Simulation summary

According to PBE, SiGeC2O8 in P1, No. 1 has an energy of mixing ΔE_mix (reference states: SiCO4 and GeCO4, both in space group Cc) of 8.643 meV per atom.